Calculated properties

polar orthorhombic (Pca21) ZrO2 with Y on 6.25% of the cation sites and Nb on 6.25% of the cation sites, (001) film, 0% biaxial strain, Zr28Y2Nb2O64 SQS cell, homogeneous polarization switching with polar and spacer layers interchanged
functional: r2SCAN
remark: the same calculation in r2SCAN+rVV10 missed its lab check; real films switch at far lower fields
intrinsic coercive field from the path's steepest slope (forward): 7.6 MV/cm
intrinsic coercive field from the path's steepest slope (backward): 8.4 MV/cm

wurtzite-type Al0.67Sc0.33N with calcium substituted on 4.17% and silicon on 4.17% of the cation sites, stress-free, one Al28Sc16Si2Ca2N48 SQS, homogeneous ferroelectric reversal along the path through the layered-hexagonal nonpolar reference
functional: PBEsol
remark: the same calculation in r2SCAN+rVV10 missed its lab check; real films switch at far lower fields
intrinsic coercive field from the path's steepest slope (forward): 10.1 MV/cm
intrinsic coercive field from the path's steepest slope (backward): 9.9 MV/cm

wurtzite Zn0.67Mg0.33O with 6.25% uncompensated vacancies on the oxygen sublattice, stress-free, one Zn32Mg16O45 SQS, homogeneous ferroelectric reversal along the path through the layered-hexagonal nonpolar reference
functional: r2SCAN
remark: the same calculation in r2SCAN+rVV10 missed its lab check; real films switch at far lower fields
intrinsic coercive field from the path's steepest slope (forward): 13.3 MV/cm
intrinsic coercive field from the path's steepest slope (backward): 13.3 MV/cm

Ca-doped, O-deficient Pca2_1 ZrO2 with Ca on 3.12% of cation sites and O vacancies on 1.56% (charge-compensating) plus 1.56% (uncompensated) of the O sites, zero stress, single Zr31CaO62 SQS, homogeneous polarization switching via the tetragonal phase
functional: r2SCAN+rVV10
remark: this method missed its lab check; real films switch at far lower fields
intrinsic coercive field from the path's steepest slope (forward): 7.8 MV/cm
intrinsic coercive field from the path's steepest slope (backward): 5.6 MV/cm

vacancy-compensated Gd-doped Pca2₁ ZrO2, Gd on 6.25% of cation sites and vacancies on 1.56% of O sites, (111) film, +2% biaxial strain, Zr30Gd2O63 SQS cell, homogeneous polarization switching via Pbcm with O crossing the cation planes
functional: r2SCAN
remark: the same calculation in r2SCAN+rVV10 missed its lab check; real films switch at far lower fields
intrinsic coercive field from the path's steepest slope (forward): 15.9 MV/cm
intrinsic coercive field from the path's steepest slope (backward): 15.6 MV/cm

vacancy-compensated Cd-doped Pca2₁ HfO2, Cd on 3.12% of cation sites and vacancies on 1.56% of O sites, cell relaxed to zero stress, single Hf31CdO63 SQS, all units switched together through Pbcm, oxygen penetrating the cation planes
functional: LDA
remark: the same calculation in r2SCAN+rVV10 missed its lab check; real films switch at far lower fields
intrinsic coercive field from the path's steepest slope (forward): 18.7 MV/cm
intrinsic coercive field from the path's steepest slope (backward): 18.7 MV/cm

polar orthorhombic (Pca21) ZrO2, (001) film at +3% biaxial strain, uniform polarization reversal with oxygen crossing the cation planes, through Pbcm
functional: r2SCAN+rVV10
remark: this method missed its lab check; real films switch at far lower fields
intrinsic coercive field from the path's steepest slope (forward): 13.3 MV/cm
intrinsic coercive field from the path's steepest slope (backward): 13.3 MV/cm

vacancy-compensated Ca-doped Pca2₁ ZrO2, Ca on 3.12% of cation sites and vacancies on 1.56% of O sites, (001) film, 0% biaxial strain, Zr31CaO63 SQS cell, homogeneous polarization switching with polar and spacer layers interchanged
functional: r2SCAN
remark: the same calculation in r2SCAN+rVV10 missed its lab check; real films switch at far lower fields
intrinsic coercive field from the path's steepest slope (forward): 8.0 MV/cm
intrinsic coercive field from the path's steepest slope (backward): 6.7 MV/cm

polar orthorhombic (Pca21) Hf0.5Zr0.5O2 with Ce on 6.25% of the cation sites, (001) film at +2% biaxial strain, one quasi-random Hf15Zr15Ce2O64 cell, uniform polarization reversal through the tetragonal structure
functional: PBEsol
remark: the same calculation in r2SCAN+rVV10 missed its lab check; the tetragonal structure is no minimum here, so the path may pass by others; real films switch at far lower fields
intrinsic coercive field from the path's steepest slope (forward): 10.0 MV/cm
intrinsic coercive field from the path's steepest slope (backward): 10.7 MV/cm

vacancy-compensated Sc-doped Pca2₁ ZrO2, Sc on 6.25% of cation sites and vacancies on 1.56% of O sites, film orientation (111), biaxial strain -1%, one Zr30Sc2O63 SQS, switching path: uniform, via tetragonal
functional: PBEsol
remark: the same calculation in r2SCAN+rVV10 missed its lab check; probably an upper bound; real films switch at far lower fields
intrinsic coercive field from the path's steepest slope (forward): 8.4 MV/cm
intrinsic coercive field from the path's steepest slope (backward): 7.2 MV/cm

wurtzite Ga0.75Sc0.25N with In on 2.08% of the cation sites, stress-free, one quasi-random Ga35Sc12InN48 cell, uniform polarization reversal through the layered hexagonal structure
functional: PBEsol
remark: the same calculation in r2SCAN+rVV10 missed its lab check; real films switch at far lower fields
intrinsic coercive field from the path's steepest slope (forward): 23.6 MV/cm
intrinsic coercive field from the path's steepest slope (backward): 23.5 MV/cm

vacancy-compensated Er-doped Pca2₁ Hf0.5Zr0.5O2, Er on 6.25% of cation sites and vacancies on 1.56% of O sites, zero stress, single Hf15Zr15Er2O63 SQS, homogeneous polarization switching via the tetragonal phase
functional: r2SCAN
remark: the same calculation in r2SCAN+rVV10 missed its lab check; real films switch at far lower fields
intrinsic coercive field from the path's steepest slope (forward): 11.2 MV/cm
intrinsic coercive field from the path's steepest slope (backward): 8.7 MV/cm

polar orthorhombic (Pca21) HfO2 with Y on 12.5% of the cation sites and compensating vacancies on 3.12% of the O sites, stress-free, one quasi-random Hf28Y4O62 cell, uniform polarization reversal with the polar and spacer layers swapping roles
functional: LDA
remark: the same calculation in r2SCAN+rVV10 missed its lab check; real films switch at far lower fields
intrinsic coercive field from the path's steepest slope (forward): 7.8 MV/cm
intrinsic coercive field from the path's steepest slope (backward): 3.0 MV/cm

polar orthorhombic (Pca21) Hf0.5Zr0.5O2 with Lu on 6.25% of the cation sites and Ta on 6.25% of the cation sites, zero stress, single Hf14Zr14Lu2Ta2O64 SQS, homogeneous polarization switching via the tetragonal phase
functional: r2SCAN
remark: the same calculation in r2SCAN+rVV10 missed its lab check; real films switch at far lower fields
intrinsic coercive field from the path's steepest slope (forward): 14.6 MV/cm
intrinsic coercive field from the path's steepest slope (backward): 12.6 MV/cm

wurtzite-type GaN with calcium substituted on 16.7% and zirconium on 16.7% of the cation sites, stress-free, one Ga32Ca8Zr8N48 SQS, homogeneous ferroelectric reversal along the path through the layered-hexagonal nonpolar reference
functional: LDA
remark: the same calculation in r2SCAN+rVV10 missed its lab check; real films switch at far lower fields
intrinsic coercive field from the path's steepest slope (forward): 20.0 MV/cm
intrinsic coercive field from the path's steepest slope (backward): 20.5 MV/cm

polar orthorhombic (Pca21) HfO2 with Lu on 12.5% of the cation sites and Nb on 12.5% of the cation sites, no applied stress, Hf24Lu4Nb4O64 quasirandom supercell (one configuration), homogeneous reversal via polar-spacer layer interchange
functional: r2SCAN
remark: the same calculation in r2SCAN+rVV10 missed its lab check; another path to the same state is lower; real films switch at far lower fields
intrinsic coercive field from the path's steepest slope (forward): 12.4 MV/cm
intrinsic coercive field from the path's steepest slope (backward): 19.4 MV/cm